Simulation summary

## Mn3Cr2Si3O12 garnet
r²SCAN+U results
calculated Eg^dir: 3.28 eV

## plumboselite (Pb3O2(SeO3))
r²SCAN+rVV10 results
calculated Eg^dir: 3.00 eV